When a surface Al atom (bonded to 3 N, and to O of the adsorbate; 0.1 Å above the adsorbate-free surface's top heavy atom; one of 2 alike) beside reacted H2O2 (split into O2 (on Al) and 2 × H (on N)) on clean AlN(10-10) surface (at a coverage of 1.08/nm²) is calculated with r²SCAN+rVV10 (remark: other products may be lower), the minimum Al–N bond length is 1.86 angstrom, the longest Al–N bond is 1.93 angstrom and the Al–O bond length to the adsorbate is 1.77 angstrom.